stepped silicon (001)-(2×1) surface, rebonded SB edge structure, all other surface sites capped by H, reaction C2H2(g) → C2H2* (addition to dangling bonds; one C atom bonds to each site) at two neighbouring rebonded atoms at a step's foot (bare Si and bare Si), 4.73 nm² supercell by r2SCAN+rVV10 (remark: one of the step's bonds has already formed) -> zero-point vibrational contribution to ΔE_ads in the pre-reaction state 0.04 eV